formula & space group & method & remark & energy relative to the P4/mmm order [meV/atom] \\
\hline
Nb$_{2}$CN & Fd$\bar{3}$m & LDA & doubtful: it includes the strain energy of another functional's geometry & -20.30 \\